First-principles data

| formula | space group | system | method | γ_surf [J/m2] |
|---|---|---|---|---|
| C5H5CoN5O3(1 0 0) | P-1 | terminated by half a plane of H over half a plane of N, C, H, C, half a plane of C, H, C, N, O, C, half a plane of N, half a plane of H and N | r²SCAN+rVV10 | 0.40 |
| CaGe4O9(1 0 0) | C2 | terminated by O over Ge (out of GeO), O (out of GeO) and O | r2SCAN | 1.17 |